Computed values

The band of the rock of CH3 bonded to Al (2 modes per cell) at the reacting site after the step O-H* + O-AlMe2* → (O)2AlMe* + CH4 (earlier: AlMe3 monomer binds at O-H and loses Me as CH4) on a-InGaZnO4 (6.9 OH/nm²) (cell area 1.2 nm²) was studied in r2SCAN+rVV10 (remark: such values missed their lab check in r2SCAN+rVV10; one small patch, and a learned potential made the glass; noisy force constants; the product may have lower forms), where its intensity-weighted mean harmonic frequency equals 683 cm^-1. Within rev-vdW-DF2, an ordered monolayer of the phosphonic acid C8H19O3P (R-PO(OH)2 → RPO3* + H2, R = octyl) on clean nickel (111) surface (4.81 molecules/nm², 1 per cell) (remark: not checked against measurements; uncertain by about 0.2 μB) is found to have a spin moment change Δms of the FM slab on coating of 0.7 μB per molecule. Within RPBE + transition-state theory with a kT/h prefactor, a near-interfacial As-centered dangling bond in Al2O3-on-In0.5Ga0.5As(110) (back-bond atoms: 2 Ga, 1 In) (1.0 Å into the In0.5Ga0.5As from interface 1, the upper (110) face of In0.5Ga0.5As against Al2O3, total charge 0, reaction: among the atoms of As• + HCl, a step that breaks As-Ga, Al-O, Al-O, Al-O, Al-Cl and O-H and forms As-Cl, Ga-O, Al-O, Al-H, O-Al, Al-O and Al-H) (remark: one path at one site in one model; a more direct path may be much lower; may include a change elsewhere in the stack; the reactants have a lower arrangement; not checked against measurements) is found to have a common logarithm of the forward rate coefficient in s⁻¹, with zero-point correction, at 125 °C of -7.2 and a common logarithm of the forward rate coefficient in s⁻¹, with zero-point correction, at 400 °C of 1.2. Within RPBE, Fe at the coincidence interface of Cu(111) with Ru(0001) (one solute atom per 0.72 nm², matched at 13:12 surface cells, rotated by 16.1°, Ru strained by -2.7% and -2.7%) (remark: the same calculation in r2SCAN missed its lab check; an idealized interface, with no sites tried inside the Ru; the conductor would break within itself first) is found to have a free-surface minus interface segregation energy per solute atom (Rice-Wang, negative = embrittling), with the solute on the Cu fracture surface of 0.36 eV. A nearest-neighbor N_{i}–Cl_{C} pair in 4H-SiC (P6_3mc, #186) (most stable configuration of each charge state) was studied in HSE06 hybrid DFT (remark: not checked against measurements), where its ΔE_form (+2% biaxial strain, (001) plane, q = -1, EF at VBM) equals -1255 meV. Lithium diffusion via vacancies in tetragonal IrO2 (P4_2/mnm, #136) (substitutional on the Ir site, paired with V_Ir) was studied in RPBE on r2SCAN geometries (remark: not checked against measurements; a structure wasn't relaxed in its final electronic state; activation energies built on it missed their lab check), where its activation energy for migration in the [001] direction equals 3.76 eV, its upper-bound migration barrier for diffusion in the (110) plane equals 4.20 eV and its upper bound on the 3D migration barrier equals 4.51 eV. Within r2SCAN+rVV10, the band of the bend of OH bonded to Si (mixed with the Si-O stretch of OH bonded to Si; motion of the slab's own bonds; 2 modes per cell) at the reacting site before the step Mo(CO)6 → Mo(CO)5* + CO on α-cristobalite SiO2(101) with 4.9 single silanols per nm² (1.6 nm² cell) (remark: such values missed their lab check in r2SCAN+rVV10) is found to have an intensity-weighted mean harmonic frequency of 982 cm^-1. the reaction HCOOH* → CHOH* + O* on Ir(211) precovered with 12.8 F per nm² (1.09 nm² cell) was studied in r2SCAN+rVV10//rev-vdW-DF2 (remark: the same calculation in rev-vdW-DF2 missed its lab check on clean surfaces' barriers; the layer rearranges into a higher form than its reference, and a lower one may exist; the barrier may be too low, as DFT didn't follow the whole path), where its activation barrier relative to the adsorbed reactant equals 2.28 eV, its ETS − E(separately adsorbed products) equals 1.41 eV, its Ea,app (from the gas-phase reactant) equals 0.92 eV and its transition-state destabilization relative to the clean surface, both energies referenced to the gas (positive = less stable) equals 1.59 eV. Within LAK on r2SCAN geometries, an H atom (of a hydroxyl; nearest O at 0.971 and 2.04 Å; its O has Ga at 1.91 Å (which has 5 O), Zn at 2.07 Å (5 O)) at interstitial H (charge +1; as a hydroxyl; nearest metals Ga at 2.3 Å, Ga at 2.4 Å, Zn at 2.5 Å, Zn at 2.9 Å and Ga at 3.1 Å) in amorphous In-Ga-Zn oxide (In:Ga:Zn = 1:3:2) (remark: such values missed their lab check, which had only other elements; a learned potential made the glass; includes a lasting rearrangement of the glass) is found to have a C_Q(²H) of 0.276 MHz and an EFG asymmetry parameter η of 0.08. Within HSE06 hybrid DFT, Al_Zn point defect close to the interface of amorphous Al2O3 on amorphous InGaZn4O7 (z = 6.9 Å into a-InGaZn4O7 (z = 0 at interface 2), bonding neighbors: 4 O) (remark: one site in one model) is found to have a total spin magnetisation in charge state +1 of 0.00 Bohr magnetons, a nearest-neighbor distance of the Al atom, to O, charge state +1 of 1.749 Å and an IAO charge on the aluminum atom (q = +1) of 1.14 e. Within r2SCAN meta-GGA, V migration by the vacancy mechanism in IrSi (Pnma) (on Ir's site, paired with a vacancy of Ir, axes b < a < c) (remark: this method missed its lab check; an upper bound) is found to have an Ea for diffusion at constant cv of 3.06 eV. the reactant complex of the gas-phase ligand exchange Sn(CH3)2Cl2 + Al(CH3)3 → Sn(CH3)3Cl + Al(CH3)2Cl (singlet) was studied in ωB97X-D3(BJ), where its distance between the Al and Cl atoms that become bonded in the reaction equals 2.49 Å and its Al-Cl Mayer bond order (bond formed by the reaction) equals 0.36. Within r2SCAN molecular dynamics, one impact of a neutral 35 eV Ar atom on uncovered amorphous Al2O3 surface (impact along the surface normal, aimed at 0.1 Å from the centre of the broadest gap between the top-lying atoms, b = 0.60 Å relative to O 1.6 Å below the top and b = 1.78 Å relative to Al 1.7 Å below the top, slab at 0 K, depths from the host's highest atom, sign negative above it) (remark: one trajectory, not a mean; a learned potential made the glass) is found to have a nearest-neighbor distance dNN of the projectile at 32.8 fs of 2.04 Å, a nearest-neighbor distance dNN of the projectile at 45.5 fs of 2.06 Å, a nearest-neighbor distance dNN of the projectile at 101.2 fs of 2.42 Å, a nearest-neighbor distance dNN of the projectile at 148.7 fs of 2.60 Å, a nearest-neighbor distance dNN of the projectile at 202.8 fs of 3.39 Å and a nearest-neighbor distance dNN of the projectile at 237.3 fs of 3.71 Å. Within HSE06 hybrid DFT, Sr on Hf's site next to interstitial Cu in monoclinic HfO2 (P21/c) (charge 0, spin 1/2, about C1 symmetry, nucleus: Hf with 7 O at 2.04 to 2.29 Å, 3.77 Å from the atom with the most spin) (remark: hardly checked against measurements for such a metal; the isotropic part lacks core polarization) is found to have a ¹⁷⁷Hf Fermi contact hyperfine interaction of 4.39 MHz and an axial part (A∥ − A_iso)/2 of the ¹⁷⁷Hf hyperfine tensor of 0.89 MHz. rock-salt SrO with 1 Ba for Sr in 16 formula units (stress-free, space group Im-3m) was studied in r2SCAN+rVV10 (remark: not checked against measurements), where its calculated electronic band gap equals 3.48 eV. Within r2SCAN+rVV10, the etch step (*N)2(*NH)SiH + HF(g) + HF(g) → (*N)2SiHF···*NH2 + HF(g) (HF adding across the Si-N back bond (to *NH), with a second HF as the proton's relay) on β-Si3N4(0001) with 6.0 Si-H and 6.0 NH per nm² (1.50 nm² cell) (remark: not checked against measurements) is found to have a coadsorption energy E_coads of both reactant molecules (negative = bound) of -1.05 eV, an E(separated products) − E(separated reactants) of -0.01 eV, a ΔE (separated reactants → adsorbed products) of -0.59 eV and an E_des of the gaseous product of 0.58 eV. antipolar orthorhombic (Pbca) HfO2 with Y on 6.25% of the cation sites and Ta on 6.25% of the cation sites (clamped to the polar phase's (001) plane at +2% biaxial strain, in its own lowest orientation, one quasi-random Hf28Y2Ta2O64 cell) was studied in DFT-LDA (remark: not checked against measurements), where its pseudocubic short-axis length equals 4.882 Å, its median of the three pseudocubic lattice parameters equals 5.089 Å and its largest pseudocubic lattice parameter equals 5.292 Å. a T-phase (P42/nmc) ZrO2 (101) film with 6 layers of metal ions and vacuum on both sides (orientation indexed to a 3.6 × 3.6 × 5.2 Å cell, each surface covered with 2 H2O, 2 substitutional La at Zr sites with 1 vacant O site in each 45 Å² lateral cell, dopants in the middle of the slab) was studied in LDA on r2SCAN+rVV10 geometries (remark: not checked against measurements; sensitive to the arrangement of H), where its size of the change in the vacuum-level discontinuity caused by doping equals 0.20 eV. HfC (Fm-3m) (in tension along [100], other stresses relaxed) was studied in r2SCAN meta-GGA (remark: this method missed its lab check; in r2SCAN an instability sets in before the peak), where its ideal tensile strength σ_ideal at the first Cauchy stress maximum equals 34.2 GPa and its ideal strength normalized by Young's modulus equals 0.069. Within r2SCAN meta-GGA, Hf_Ga point defect close to the interface of amorphous HfO2 on amorphous InGaZnO4 (2.9 Å into the amorphous InGaZnO4 from interface 1, at a site bonded to 4 O, Fermi level at the VBM of amorphous InGaZnO4, against hcp Hf and α-Ga) (remark: one site in one model; not checked against measurements) is found to have a formation energy of the +1 charge state of -6.47 eV. Within r2SCAN-D4/SMD//B3LYP-D4 with no outer waters, the addition of H4SiO4 to [Hf(H3SiO4)(OH)(H2O)5]²⁺ to form [Hf(H3SiO4)2(H2O)6]²⁺ in aqueous solution (ligand, in any protonation state: silicate) (remark: not checked against measurements, and ωB97M-V/SMD's mean absolute error on binding constants is 9.3 log units) is found to have a logarithmic equilibrium constant log K at 25 °C of 0.9. GaMe3 adsorbed on zinc-blende ZnS(110), with one H2S for each top Zn, a third of them split into SH and H (0.82 intact molecules per nm²) was studied in HSE06-D3//r2SCAN+rVV10 (remark: not checked against measurements), where its adsorption energy E_ads (negative = exothermic) equals -0.85 eV. Within harmonic transition-state theory on RPBE//rev-vdW-DF2, the reaction of adsorbed hfac with adsorbed NH3 to give adsorbed Hhfac and adsorbed NH2 on Rh(100) (Hhfac: hexafluoroacetylacetone (enol), hfac: hexafluoroacetylacetonate) is found to have a 300 °C reverse rate constant per site at unit coverages, log10(k/s⁻¹) of 6.1. Within HSE06 ΔSCF on r2SCAN+rVV10 geometries, a C atom (in C4H10N; bonded to 2 H, N and C; one of 2 alike) of the adsorbed product of the step SiH2(NEt2)2 → SiH2(NEt2)* + NEt2* on bare Ge(100) slab with p(2×2) dimer buckling (at a coverage of 0.78/nm²) (remark: not checked against measurements; the product may have lower forms) is found to have a C 1s CLS relative to the free SiH2(NEt2)2 molecule, C bound to 2 H, N and C of -1.05 eV.